DFT results

| compound | system | functional | remark | result |
|---|---|---|---|---|
| β-Si₃N₄(0001) with surface densities of 6.0 nm⁻² for NH₂ and 6.0 nm⁻² for NH | band of the scissor of NH2 bonded to Si (one mode per cell) at the reacting site after the step N-H* + SiMe3Cl → N-SiMe3* + HCl, 1.5 nm² per periodic cell | r2SCAN+rVV10 | not checked against measurements; the product may have lower forms | absolute IR intensity A per cell (E-field perpendicular to the surface) 18 km/mol |
| α-cristobalite SiO₂(101) slab bearing 4.9 single silanols (≡Si-OH) per square nanometer of surface | band of the O-H stretch of hydrogen-bonded OH bonded to Hf and Si (one mode per cell) at the reacting site before the step O-HfCl3* + H2O → O-HfCl2(OH)* + HCl (earlier: HfCl4 binds at O-H and loses Cl as HCl), 1.6 nm² per periodic cell | r2SCAN+rVV10 | not checked against measurements | absolute IR intensity A per cell (E-field perpendicular to the surface) 0.2 km/mol |
| hydroxylated monoclinic HfO2(-111), with 2.3 terminal OH and 2.3 bridging OH per nm² | band of the rock of CH3 bonded to N (the highest in wavenumber of 3 such; one mode per cell) at the reacting site after the step O-H* + SiMe2(NMe2)2 → O-SiMe2(NMe2)* + HNMe2, 1.3 nm² cell | PBEsol | not checked against measurements; the product may have lower forms; rough, from few k-points | sum of the two in-plane components of the infrared intensity per cell 11 km/mol |
| hydrogen-terminated Ge(001) 2×1 surface | band of the twist of GeH2 bonded to two Ge (mixed with the wag of GeH2 bonded to two Ge; 2 modes per cell) at the reacting site before the step H* + H* → H2(g) (with both atoms from the first of two neighbouring top atoms that aren't dimerised (GeH-H and GeH-H); each site atom also has an outer H), 2.6 nm² per periodic cell | rev-vdW-DF2 | not checked against measurements | absolute IR intensity A per cell (E-field perpendicular to the surface) 0.0 km/mol |
| AlN(101̄0) fully covered with Al–NH₂ and N–H groups (one adsorbate per top-layer Al or N) | band of the N-H stretch of weakly hydrogen-bonded NH bonded to three Al (2 modes per cell) at the reacting site before the step N-H* + HfCl4 → N-HfCl3* + HCl, 0.9 nm² per periodic cell | r2SCAN+rVV10 | not checked against measurements | absolute IR intensity A per cell (E-field perpendicular to the surface) 33 km/mol |
| hydroxylated monoclinic ZrO₂(1̄11) (bridging OH density 4.5 nm⁻²) | band of the bend of OH bonded to two Zr (the higher in wavenumber of 2 such; 6 modes per cell), 1.3 nm² per periodic cell | r2SCAN+rVV10 | not checked against measurements | absolute IR intensity A per cell (E-field perpendicular to the surface) 84 km/mol |
| fully OH-covered Si-face 4H-SiC(0001) surface (one OH on each surface Si) | band of the bend of OH bonded to Si (the higher in wavenumber of 2 such; one mode per cell), 1.0 nm² per periodic cell | rev-vdW-DF2 | not checked against measurements; an idealized termination | absolute IR intensity A per cell (E-field perpendicular to the surface) 370 km/mol |
| Si(100)-(2×1), with one OH and one H on each dimer, and every OH on the same side of the row | band of the symmetric C-H stretch of CH2 bonded to C and N (the lower in wavenumber of 2 such; one mode per cell) at the reacting site after the step O-H* + Hf(NEtMe)4 → O-Hf(NEtMe)3* + HNEtMe, 1.2 nm² cell | PBEsol | not checked against measurements; the product may have lower forms; rough, from few k-points | sum of the two in-plane components of the infrared intensity per cell 59 km/mol |
| hydroxyl-terminated α-Al₂O₃(0001) (15.3 μ-OH/nm²) | band of the bend of OH bonded to two Al (the 2nd highest in wavenumber of 3 such; 2 modes per cell) at the reacting site before the step O-H* + SiMe3(NMe2) → O-SiMe3* + HNMe2, 1.4 nm² per periodic cell | PBEsol | not checked against measurements; less sure, as it couples to atoms that were held; rough, from few k-points | sum of the two in-plane components of the infrared intensity per cell 320 km/mol |
| a-Si₂N₂O surface (1.7 NH₂ nm⁻², 3.4 OH nm⁻², 3.4 NH nm⁻²) | band of the scissor of NH2 bonded to Si (2 modes per cell), 1.2 nm² per periodic cell | rev-vdW-DF2 | not checked against measurements; one small patch, and a learned potential made the glass | absolute IR intensity A per cell (E-field perpendicular to the surface) 63 km/mol |
| (2×1)-reconstructed Si₀.₅Ge₀.₅(100) surface with each dimer atom capped by a single H | band of the Ge-H stretch of GeH bonded to Ge and two Si (one mode per cell) at the reacting site after the step Si-H* + HfCl4 → Si-HfCl3* + HCl, 1.2 nm² per periodic cell | r2SCAN+rVV10 | not checked against measurements; this method's intensities are noisy on Si and Ge, and weak ones by twofold or more; one random arrangement of the alloy; the product may have lower forms | absolute IR intensity A per cell (E-field perpendicular to the surface) 14 km/mol |
| GaN(0001), with NH2 on three in four of the top Ga atoms and NH3 on the rest | band of the torsion of NH2 bonded to Ga (the 3rd highest in wavenumber of 4 such; 3 modes per cell), 1.0 nm² cell | PBEsol | not checked against measurements; the slab has an unscreened polarization field | absolute IR intensity A per cell (E-field perpendicular to the surface) 1.0 km/mol |
| hydroxylated w-ZnO(101̄0) with terminal OH, bridging OH and H₂O coverages of 3.0, 3.0 and 3.0 nm⁻² respectively | band of the Zn-O stretch of OH2 bonded to Zn (mixed with the skeletal bend at Zn bonded to four O; 4 modes per cell), 1.3 nm² per periodic cell | rev-vdW-DF2 | not checked against measurements | absolute IR intensity A per cell (E-field perpendicular to the surface) 23 km/mol |
| clean (110) surface of molybdenum | band of the in-plane vibration of H bonded to three Mo (mixed with the up-and-down vibration of H bonded to three Mo; 4 modes per cell) at the reacting site after the step H2 → H* + H* (H2 dissociates at a bond to H), 1.1 nm² per periodic cell | PBEsol | not checked against measurements; the product may have lower forms | absolute IR intensity A per cell (E-field perpendicular to the surface) 0.7 km/mol |